Calculated properties

r2SCAN+rVV10 predicts that a free-standing (-111) film of 5 cation layers cut from monoclinic (P21/c) Hf0.5Zr0.5O2 (Hf and Zr in alternate planes, with 1 × (O added as a peroxide) on each face per 44 Å² cell) (remark: not checked against measurements) has a mean bond length of peroxide O bound to 2 cations (at the face with the higher vacuum level) of 2.24 Å, a mean Bader charge of peroxide O bound to 2 cations (at the face with the higher vacuum level) of -0.62 e, a mean bond length of peroxide O bound to 3 cations (at the face with the higher vacuum level) of 2.24 Å and a mean Bader charge of peroxide O bound to 3 cations (at the face with the higher vacuum level) of -0.79 e.

r2SCAN+rVV10 predicts that a vacuum-separated HfO₂ (1̄11) slab containing 5 cation layers and constructed from the monoclinic structure (space group P21/c) (with 4 × (O added as a peroxide) on each face per 44 Å² cell) (remark: not checked against measurements) has a mean bond length of peroxide O bound to 2 cations (at the surface) of 2.15 Å, a mean Bader charge of peroxide O bound to 2 cations (at the surface) of -0.65 e, a mean bond length of peroxide O bound to 3 cations (at the surface) of 2.21 Å and a mean Bader charge of peroxide O bound to 3 cations (at the surface) of -0.73 e.